Computed values

compound	symmetry	case	method	result
parakeldyshite (Na2O7Si2Zr)	-	(0 1 1) surface plane, outermost layer Na, subsurface O	r²SCAN	energy of occupied surface states above the valence band maximum 1.17 eV; bulk CBM minus lowest unoccupied surface-state energy 0.67 eV; mean tensile surface stress (τ_11 + τ_22)/2 -0.3 N/m
CuMg2(PO4)2	P-1	(010) surface, ending in half a plane of Cu over O	r²SCAN	energy of occupied surface states above the valence band maximum 0.38 eV; mean tensile surface stress (τ_11 + τ_22)/2 1.1 N/m
calcite-type indium orthoborate	-	(10-14) surface plane, outermost layer O, subsurface InBO	r²SCAN	energy of occupied surface states above the valence band maximum 0.56 eV; bulk CBM minus lowest unoccupied surface-state energy 0.16 eV; mean tensile surface stress (τ_11 + τ_22)/2 2.1 N/m
Nb2O15P4	No. 4	(0 0 1) surface plane, outermost layer O, subsurface 2 O	r²SCAN	energy of occupied surface states above the valence band maximum 1.00 eV; bulk CBM minus lowest unoccupied surface-state energy 0.16 eV; mean tensile surface stress (τ_11 + τ_22)/2 0.0 N/m